Calculations on FeCo3Si2 (C2/m) (C2/m-ordered, unlike-pair fraction 41%) with hybrid DFT (HSE06) (remark: doubtful: it includes the strain energy of another functional's geometry) yield a total energy minus that of the C2/m configuration in which 47% of pairs are unlike of 232 meV/atom.